DFT results

crystal, symmetry, system, method, remark, result
Hf4SnS10, #12, -, PET-OMAD-S+D3(BJ) (machine-learned potential), -, VRH shear modulus G 30.44 GPa; aggregate Young's modulus Y (VRH) 75.10 GPa; Poisson's ratio (Hill) 0.234
Hf3Zr3FeBi2, #189, -, SevenNet-l3i5 (machine-learned potential), -, VRH shear modulus G 27.06 GPa; aggregate Young's modulus Y (VRH) 75.15 GPa; elastic tensor component C11 148.6 GPa; elastic tensor component C12 100.7 GPa; elastic tensor component C13 100.1 GPa; elastic tensor component C33 119.7 GPa
Nb5Mo, #164, -, MACE-MPA-0 (machine-learned potential), -, VRH shear modulus G 33.99 GPa; aggregate Young's modulus Y (VRH) 96.41 GPa; elastic tensor component C11 243.1 GPa; elastic tensor component C12 172.4 GPa; elastic tensor component C13 183.5 GPa; elastic tensor component C33 211.6 GPa
Zn4STe3, R3m, -, Stillinger-Weber (force field), -, VRH shear modulus G 28.85 GPa; aggregate Young's modulus Y (VRH) 76.67 GPa; elastic tensor component C11 128.1 GPa; elastic tensor component C12 63.07 GPa; elastic tensor component C13 47.76 GPa; elastic tensor component C33 105.5 GPa
Tl2LiGaF6, Fm-3m, -, DFT (PBEsol), -, VRH shear modulus G 13.90 GPa; aggregate Young's modulus Y (VRH) 38.27 GPa; elastic tensor component C11 56.21 GPa; elastic tensor component C12 49.26 GPa; elastic tensor component C44 31.59 GPa
Pb3BiO6, #148, -, SevenNet-l3i5 (machine-learned potential), -, VRH shear modulus G 36.75 GPa; aggregate Young's modulus Y (VRH) 95.64 GPa; elastic tensor component C11 149.3 GPa; elastic tensor component C12 76.38 GPa; elastic tensor component C13 49.07 GPa; elastic tensor component C33 99.81 GPa
Y2Mn2Ga2B, #12, -, PET-OMat-S (machine-learned potential), -, VRH shear modulus G 41.81 GPa; aggregate Young's modulus Y (VRH) 107.8 GPa; Poisson's ratio (Hill) 0.290; longitudinal acoustic velocity (polycrystalline average) 4.858 km/s; polycrystalline transverse sound velocity 2.643 km/s; Debye temperature from elastic constants 339.0 K
CoPd3Sn4, #164, with the lattice vectors of CoCu3Sn4, MACE-MPA-0 (machine-learned potential), -, VRH shear modulus G 38.97 GPa; aggregate Young's modulus Y (VRH) 107.5 GPa; elastic tensor component C11 170.1 GPa; elastic tensor component C12 129.6 GPa; elastic tensor component C13 114.0 GPa; elastic tensor component C33 316.1 GPa
TiPtS2Se2, P-3m1, -, rVV10, -, VRH shear modulus G 23.59 GPa; aggregate Young's modulus Y (VRH) 60.08 GPa; elastic tensor component C11 123.8 GPa; elastic tensor component C12 39.72 GPa; elastic tensor component C13 23.58 GPa; elastic tensor component C33 41.03 GPa
LiZrPdIn, #129, -, MACE-MPA-0 (machine-learned potential), -, VRH shear modulus G 25.11 GPa; aggregate Young's modulus Y (VRH) 67.01 GPa; elastic tensor component C11 121.5 GPa; elastic tensor component C12 19.12 GPa; elastic tensor component C13 55.08 GPa; elastic tensor component C33 110.4 GPa
CoTi2Te4, #12, -, PET-OMat-S (machine-learned potential), -, VRH shear modulus G 35.61 GPa; aggregate Young's modulus Y (VRH) 87.50 GPa; Poisson's ratio (Hill) 0.229; longitudinal acoustic velocity (polycrystalline average) 3.828 km/s; polycrystalline transverse sound velocity 2.271 km/s; Debye temperature from elastic constants 263.9 K
NiRuF6, #149, -, PET-OMat-S (machine-learned potential), -, VRH shear modulus G 32.67 GPa; aggregate Young's modulus Y (VRH) 83.43 GPa; elastic tensor component C11 92.03 GPa; elastic tensor component C12 39.24 GPa; elastic tensor component C13 47.90 GPa; elastic tensor component C33 111.2 GPa
Sc2PtAl4Ge2, #139, -, PET-OMat-S (machine-learned potential), -, VRH shear modulus G 41.95 GPa; aggregate Young's modulus Y (VRH) 109.2 GPa; elastic tensor component C11 143.2 GPa; elastic tensor component C12 50.40 GPa; elastic tensor component C13 69.02 GPa; elastic tensor component C33 168.0 GPa
LaFeAl4, Pmma, -, PET-OMat-S (machine-learned potential), -, VRH shear modulus G 56.45 GPa; aggregate Young's modulus Y (VRH) 138.2 GPa; Poisson's ratio (Hill) 0.225; longitudinal acoustic velocity (polycrystalline average) 5.907 km/s; polycrystalline transverse sound velocity 3.521 km/s; Debye temperature from elastic constants 439.6 K
Pb3SeTe2, #164, -, PET-OMAD-S (machine-learned potential), -, VRH shear modulus G 20.14 GPa; aggregate Young's modulus Y (VRH) 52.22 GPa; Poisson's ratio (Hill) 0.296; longitudinal acoustic velocity (polycrystalline average) 2.888 km/s; polycrystalline transverse sound velocity 1.554 km/s; Debye temperature from elastic constants 163.2 K
Au4TeSe5, I4/m, -, MACE-MPA-0 (machine-learned potential), -, VRH shear modulus G 24.17 GPa; aggregate Young's modulus Y (VRH) 66.07 GPa; elastic tensor component C11 131.9 GPa; elastic tensor component C12 65.14 GPa; elastic tensor component C13 53.94 GPa; elastic tensor component C33 134.7 GPa
lithium hexafluoroantimonate, #225, -, DFT (PBEsol), -, VRH shear modulus G 16.33 GPa; aggregate Young's modulus Y (VRH) 41.97 GPa; elastic tensor component C11 60.81 GPa; elastic tensor component C12 18.37 GPa; elastic tensor component C44 13.70 GPa
Co3Ag2Cu2, #8, -, MACE-MPA-0 (machine-learned potential), -, VRH shear modulus G 39.60 GPa; aggregate Young's modulus Y (VRH) 107.6 GPa; Poisson's ratio (Hill) 0.358; longitudinal acoustic velocity (polycrystalline average) 4.427 km/s; polycrystalline transverse sound velocity 2.079 km/s; Debye temperature from elastic constants 292.9 K
HfPdPb, #62, -, PET-OMat-S (machine-learned potential), -, VRH shear modulus G 13.34 GPa; aggregate Young's modulus Y (VRH) 37.82 GPa; Poisson's ratio (Hill) 0.417; longitudinal acoustic velocity (polycrystalline average) 2.740 km/s; polycrystalline transverse sound velocity 1.033 km/s; Debye temperature from elastic constants 124.9 K
YSc2S3, P-3m1, -, MACE-MPA-0 (machine-learned potential), -, VRH shear modulus G 53.46 GPa; aggregate Young's modulus Y (VRH) 134.8 GPa; elastic tensor component C11 157.8 GPa; elastic tensor component C12 46.63 GPa; elastic tensor component C13 73.42 GPa; elastic tensor component C33 141.2 GPa
Cu2AuSn, #123, -, PET-OMat-S (machine-learned potential), -, VRH shear modulus G 20.06 GPa; aggregate Young's modulus Y (VRH) 56.56 GPa; Poisson's ratio (Hill) 0.409; longitudinal acoustic velocity (polycrystalline average) 3.392 km/s; polycrystalline transverse sound velocity 1.328 km/s; Debye temperature from elastic constants 177.3 K
HfCo2Ni2Ga3, #115, -, MACE-MPA-0 (machine-learned potential), -, VRH shear modulus G 51.32 GPa; aggregate Young's modulus Y (VRH) 139.2 GPa; elastic tensor component C11 245.6 GPa; elastic tensor component C12 89.70 GPa; elastic tensor component C13 150.3 GPa; elastic tensor component C33 182.2 GPa
double perovskite Ba2MoNiO6, #225, -, CHGNet 0.3.0 (machine-learned potential), not the ground state, VRH shear modulus G 42.43 GPa; aggregate Young's modulus Y (VRH) 113.4 GPa; elastic tensor component C11 154.0 GPa; elastic tensor component C12 95.63 GPa; elastic tensor component C44 54.53 GPa; Poisson's ratio (Hill) 0.336
Se2S, #5, -, BLYP+D3, -, VRH shear modulus G 10.71 GPa; aggregate Young's modulus Y (VRH) 26.71 GPa; Poisson's ratio (Hill) 0.247
Hg2ZnSeTe2, #156, -, vdW-DF, -, VRH shear modulus G 10.87 GPa; aggregate Young's modulus Y (VRH) 29.73 GPa; elastic tensor component C11 53.67 GPa; elastic tensor component C12 31.16 GPa; elastic tensor component C13 25.59 GPa; elastic tensor component C33 64.06 GPa
Hf3Pd4Si4, Immm, -, PET-OMat-S (machine-learned potential), -, VRH shear modulus G 78.21 GPa; aggregate Young's modulus Y (VRH) 202.8 GPa; Poisson's ratio (Hill) 0.296; longitudinal acoustic velocity (polycrystalline average) 5.184 km/s; polycrystalline transverse sound velocity 2.788 km/s; Debye temperature from elastic constants 367.0 K
Ag2AuCu5, Immm, -, MACE-MPA-0 (machine-learned potential), -, VRH shear modulus G 37.60 GPa; aggregate Young's modulus Y (VRH) 101.9 GPa; highest Γ-point phonon frequency of the simulation cell 198.1 cm-1; ΔE relative to the Cmmm configuration -7.595 meV per atom; Poisson's ratio (Hill) 0.355; longitudinal acoustic velocity (polycrystalline average) 3.982 km/s
LiGaGeSe4, #82, -, DFT (PBEsol), -, VRH shear modulus G 16.21 GPa; aggregate Young's modulus Y (VRH) 40.81 GPa; elastic tensor component C11 41.49 GPa; elastic tensor component C12 12.71 GPa; elastic tensor component C13 27.06 GPa
La2YBiSb, #26, -, PET-MAD-S 1.6 (machine-learned potential), -, VRH shear modulus G 30.16 GPa; aggregate Young's modulus Y (VRH) 75.41 GPa; Poisson's ratio (Hill) 0.250; longitudinal acoustic velocity (polycrystalline average) 3.567 km/s; polycrystalline transverse sound velocity 2.059 km/s; Debye temperature from elastic constants 213.1 K
CoAg, P4/nmm, -, MACE-MPA-0 (machine-learned potential), -, VRH shear modulus G 39.85 GPa; aggregate Young's modulus Y (VRH) 106.6 GPa; elastic tensor component C11 181.2 GPa; elastic tensor component C12 56.84 GPa; elastic tensor component C13 94.92 GPa; elastic tensor component C33 127.6 GPa
aluminum chloride, #148, -, rev-vdW-DF2, -, VRH shear modulus G 13.83 GPa; aggregate Young's modulus Y (VRH) 34.73 GPa; elastic tensor component C11 76.04 GPa; elastic tensor component C12 23.62 GPa; elastic tensor component C13 3.97 GPa
Si3CoPt4, #12, -, PET-OMat-S (machine-learned potential), -, VRH shear modulus G 55.02 GPa; aggregate Young's modulus Y (VRH) 148.6 GPa; Poisson's ratio (Hill) 0.350; longitudinal acoustic velocity (polycrystalline average) 4.230 km/s; polycrystalline transverse sound velocity 2.033 km/s; Debye temperature from elastic constants 279.7 K